crystal	system	theory	remark	result
Hf(NMe2)4 adsorbed on AlN(10-10), with one OH on each top Al and one H on each top N	coverage 1.08 per nm², intact	HSE06-D3//r2SCAN+rVV10	not checked against measurements; the surface is metastable, as it has a lower form; at best metastable, as a reacted form is lower in r2SCAN+rVV10	adsorption energy, defined as E(adsorbate/surface) − E(surface) − E(free adsorbate) -1.40 eV
CH3CHCH2/CoAl(110) adsorption system (Al/Co-terminated, 6.6 AlCl/nm² preadsorbed)	simulation cell of 0.91 nm² in the surface plane	optB88-vdW//rev-vdW-DF2	the same calculation in rev-vdW-DF2 missed its lab check on clean surfaces	energy of adsorption (negative = exothermic) -0.37 eV; change in adsorption energy relative to the clean surface (positive = weaker binding) 0.88 eV
Al(N(CH3)2)3 adsorbed on Al/Ni-terminated NiAl(110) precovered with 8.5 CO per nm²	simulation cell of 1.64 nm² in the surface plane	RPBE//rev-vdW-DF2	the same calculation in rev-vdW-DF2 missed its lab check on clean surfaces	energy of adsorption (negative = exothermic) 0.40 eV
Ru(CH3)Cp(CO)2 adsorbed on Ru(0001) precovered with 1.9 (Cp) per nm²	simulation cell of 1.59 nm² in the surface plane	optB88-vdW//rev-vdW-DF2	the same calculation in rev-vdW-DF2 missed its lab check on clean surfaces	energy of adsorption (negative = exothermic) -2.74 eV
SiH3Cl adsorbed on the CH2CHCH2-precovered Si-terminated NiSi2(111) surface (5.2 CH2CHCH2/nm²)	simulation cell of 1.15 nm² in the surface plane	RPBE//rev-vdW-DF2	the same calculation in rev-vdW-DF2 missed its lab check on clean surfaces; the surface itself rearranges; the layer has a lower arrangement that the search missed; the search may have missed a lower arrangement of the layer	energy of adsorption (negative = exothermic) 0.15 eV; change in adsorption energy relative to the clean surface (positive = weaker binding) 0.00 eV
SiH3Cl adsorbed on the PF3-precovered Si-terminated Mo3Si(110) surface (3.7 PF3/nm²)	simulation cell of 1.35 nm² in the surface plane	rev-vdW-DF2	this method missed its lab check on clean surfaces; the layer rearranges into a higher form than its reference, and a lower one may exist	energy of adsorption (negative = exothermic) -0.90 eV; change in adsorption energy relative to the clean surface (positive = weaker binding) 0.68 eV
AlMe2(OiPr) adsorbed on amorphous HfO2 with 6.7 F per nm²	molecular adsorption, coverage 0.84 nm⁻²	HSE06-D3//r2SCAN+rVV10	not checked against measurements; one small patch, and a learned potential made the glass; counts from the monomer, though the vapour can be largely dimers; the surface is metastable, as it has a lower form	adsorption energy, defined as E(adsorbate/surface) − E(surface) − E(free adsorbate) -2.96 eV
Al(N(CH3)2)3 adsorbed on Al-terminated θ-CuAl2(001) precovered with 6.6 I per nm²	simulation cell of 1.83 nm² in the surface plane	optB88-vdW//rev-vdW-DF2	the same calculation in rev-vdW-DF2 missed its lab check on clean surfaces	energy of adsorption (negative = exothermic) -0.98 eV
atomic F adsorbed on Ru/Si-terminated CsCl-type RuSi(110) precovered with 14.4 Ru per nm²	simulation cell of 0.97 nm² in the surface plane	RPBE//rev-vdW-DF2	the same calculation in rev-vdW-DF2 missed its lab check on clean surfaces; the surface itself rearranges; the program warned about an electronic state	energy of adsorption (negative = exothermic) -4.35 eV; change in adsorption energy relative to the clean surface (positive = weaker binding) -0.04 eV
dicobalt hexacarbonyl tert-butylacetylene adsorbed on bare rutile TiO2(110)	molecular adsorption, coverage 0.65 nm⁻²	RPBE-D3//r2SCAN+rVV10	not checked against measurements; depends on the slab's thickness	adsorption energy, defined as E(adsorbate/surface) − E(surface) − E(free adsorbate) -0.87 eV
H2 adsorbed on Si-terminated PtSi(011) (axes b < a < c) precovered with 5.1 CH3 per nm²	1.58 nm² cell	RPBE//rev-vdW-DF2	the same calculation in rev-vdW-DF2 missed its lab check on clean surfaces	energy of adsorption (negative = exothermic) 0.02 eV
Al(Me-amd)Cl2 adsorbed on Al/Cu-terminated η2-CuAl(001) (axes b < c < a)	Me-amd: N,N'-dimethylacetamidinate	RPBE//rev-vdW-DF2	the same calculation in rev-vdW-DF2 missed its lab check	energy of adsorption (negative = exothermic) -0.59 eV; formation energy relative to Al(s), CH4(g), NH3(g), HCl(g) and H2(g) 1.42 eV
(CH3)2NNH2* on C6H6-precovered Mo(110), 1.7 C6H6 nm⁻²	simulation cell of 1.75 nm² in the surface plane	RPBE//rev-vdW-DF2	the same calculation in rev-vdW-DF2 missed its lab check on clean surfaces	energy of adsorption (negative = exothermic) 0.00 eV
Ru(EtCp)2 adsorbed on Ge(100)-(2×1), with one OH and one H on each dimer, and every OH on the same side of the row	coverage 0.78 per nm², intact	RPBE-D3//r2SCAN+rVV10	not checked against measurements	adsorption energy, defined as E(adsorbate/surface) − E(surface) − E(free adsorbate) -0.82 eV
W(CO)6 on a fluorinated rutile SnO2(110) slab with 4.7 terminal and 4.7 bridging F per square nanometre	molecular adsorption, coverage 0.78 nm⁻²	r2SCAN+rVV10	not checked against measurements; the gap nearly closes, so it's sensitive to the cell and method; depends on the slab's thickness	adsorption energy, defined as E(adsorbate/surface) − E(surface) − E(free adsorbate) -0.74 eV
Cl2 on hydroxylated β-Ga2O3(010) with 5.8 nm⁻² terminal and 5.8 nm⁻² bridging OH	molecular adsorption, coverage 0.73 nm⁻²	ωB97M-V//r2SCAN+rVV10	not checked against measurements	adsorption energy, defined as E(adsorbate/surface) − E(surface) − E(free adsorbate) -0.17 eV
SiH(NMe2)3 adsorbed on bare hexagonal La2O3(0001)	molecular adsorption, coverage 0.83 nm⁻²	HSE06-D3//r2SCAN+rVV10	not checked against measurements	adsorption energy, defined as E(adsorbate/surface) − E(surface) − E(free adsorbate) -1.80 eV
SiH3Cl adsorbed on Si-terminated CoSi2(111) precovered with 5.4 Co per nm²	1.12 nm² cell	r2SCAN+rVV10//rev-vdW-DF2	the same calculation in rev-vdW-DF2 missed its lab check on clean surfaces; may include the slab's own magnetism; an adsorbed state may be short-lived; it may split as it lands	energy of adsorption (negative = exothermic) -2.41 eV
Co(acac)3 adsorbed on Co/Si-terminated CoSi(100) precovered with 2.6 CH3 per nm²	1.56 nm² cell, acac: acetylacetonate	r2SCAN+rVV10//rev-vdW-DF2	the same calculation in rev-vdW-DF2 missed its lab check on clean surfaces; the slab's lower magnetic state isn't used	energy of adsorption (negative = exothermic) -2.14 eV; change in adsorption energy relative to the clean surface (positive = weaker binding) 0.40 eV
RuCp2 adsorbed on β-Si3N4(0001) with 6.0 Cl and 6.0 NH per nm²	molecular adsorption, coverage 0.67 nm⁻²	RPBE-D3//r2SCAN+rVV10	not checked against measurements	adsorption energy, defined as E(adsorbate/surface) − E(surface) − E(free adsorbate) -0.42 eV
N2H4 on the clean wurtzite ZnO(10-10) surface	molecular adsorption, coverage 0.75 nm⁻²	ωB97M-V//r2SCAN+rVV10	-	adsorption energy, defined as E(adsorbate/surface) − E(surface) − E(free adsorbate) -1.92 eV
cyclo[CH2CH2CH2CH2CHCH] adsorbed on Al/Ru-terminated RuAl(110)	-	optB88-vdW//rev-vdW-DF2	the same calculation in rev-vdW-DF2 missed its lab check	energy of adsorption (negative = exothermic) -1.25 eV; energy of formation from CH4(g) and H2(g) 3.96 eV
AlH3(N(CH3)3) adsorbed on Al/Rh-terminated RhAl(110) precovered with 15.8 Al per nm²	simulation cell of 1.01 nm² in the surface plane	r2SCAN+rVV10//rev-vdW-DF2	the same calculation in rev-vdW-DF2 missed its lab check on clean surfaces; the surface itself rearranges; an adsorbed state may be short-lived	energy of adsorption (negative = exothermic) -1.19 eV
Ir(hfac)(CO)2 adsorbed on Ir(211) precovered with 1.1 hfac per nm²	1.82 nm² cell, hfac: hexafluoroacetylacetonate	RPBE//rev-vdW-DF2	the same calculation in rev-vdW-DF2 missed its lab check on clean surfaces	energy of adsorption (negative = exothermic) -0.91 eV